We ran RPBE//rev-vdW-DF2 on the reaction HMe-amd* → Me-amd* + H* on Co/Si-terminated CoSi(100) (HMe-amd: N,N'-dimethylacetamidine, Me-amd: N,N'-dimethylacetamidinate) (remark: not checked against measurements) and found that its reaction energy (each species adsorbed separately) is -0.70 eV.
When the reaction Al(N(CH3)2)Br* → Al(N(CH3)2)* + Br* on Al/Sc-terminated Al3Sc(111) is calculated with RPBE//rev-vdW-DF2 (remark: this method puts whole depositions too far uphill), the reaction energy (each species adsorbed separately) is -0.03 eV.
When the reaction Ru(acac)2(CO)2* + H* → Ru(acac)(CO)2* + Hacac* on Al-terminated RuAl(100) (Hacac: acetylacetone (enol), acac: acetylacetonate) is calculated with optB88-vdW//rev-vdW-DF2 (remark: this method puts whole depositions too far uphill), the reaction energy (each species adsorbed separately) is -1.91 eV.
When the surface reaction CH3CCHN(CH3)CH3_ads → CH3CCN(CH3)CH3_ads + H_ads on NiAl(110), Al/Ni termination is calculated with optB88-vdW//rev-vdW-DF2 (remark: not checked against measurements), the reaction energy (each species adsorbed separately) is 0.12 eV.